{"formula": "Al", "sg": "I-43d", "xc": "DFT (LDA)", "N(E) within ~0.2 eV of EF [states/eV per atom]": 0.414}
{"formula": "FeRu", "sg": "Cm", "case": "+0.5% biaxial strain parallel to (001)", "xc": "DFT-PBEsol", "remark": "doubtful", "N(E) within ~0.2 eV of EF [states/eV per atom]": 1.438, "ΔE vs. the undeformed cell [meV/atom]": 1.035, "mean in-plane stress (negative in compression) [GPa]": 2.832}
{"formula": "Fe2CoNi", "sg": "P4/mmm", "case": "+0.5% uniaxial strain along [001]", "xc": "DFT-PBEsol", "N(E) within ~0.2 eV of EF [states/eV per atom]": 1.188, "avg. Fermi velocity vF [10⁵ m/s]": 2.306, "spin polarization near the Fermi level [%]": -76.16, "maximum site-projected spin moment [μB]": 2.664, "ΔE vs. the undeformed cell [meV/atom]": 0.047, "uniaxial stress (+ tensile, − compressive) [GPa]": 0.355}
{"formula": "AlCu", "sg": "Pm-3m", "xc": "DFT-PBE", "N(E) within ~0.2 eV of EF [states/eV per atom]": 0.343, "avg. Fermi velocity vF [10⁵ m/s]": 8.976, "energy per atom referenced to the P-1 structure [meV/atom]": 72.14}
{"formula": "CrO6Pb2Ti", "sg": "P4/mmm", "xc": "DFT (LDA)", "N(E) within ~0.2 eV of EF [states/eV per atom]": 0.323, "spin polarization near the Fermi level [%]": 95.36, "maximum site-projected spin moment [μB]": 1.842}
{"formula": "zinc-blende FeN", "case": "+1.6% uniaxial strain parallel to [110]", "xc": "DFT-PBEsol", "N(E) within ~0.2 eV of EF [states/eV per atom]": 0.652, "avg. Fermi velocity vF [10⁵ m/s]": 3.660, "ΔE vs. the undeformed cell [meV/atom]": 1.803, "uniaxial stress (+ tensile, − compressive) [GPa]": 3.829}
{"formula": "PdNi3", "sg": "Fm-3m", "xc": "DFT-PBEsol", "N(E) within ~0.2 eV of EF [states/eV per atom]": 1.607, "avg. Fermi velocity vF [10⁵ m/s]": 2.378, "spin polarization near the Fermi level [%]": -59.64, "maximum site-projected spin moment [μB]": 0.642}
{"formula": "MnCoSi", "sg": "P63/mmc", "xc": "DFT (LDA)", "N(E) within ~0.2 eV of EF [states/eV per atom]": 0.858, "spin polarization near the Fermi level [%]": -24.25, "maximum site-projected spin moment [μB]": 1.912, "experiment": "MnCoSi (TiNiSi type, Pnma): ordered moment 2.6 μB (for Mn)"}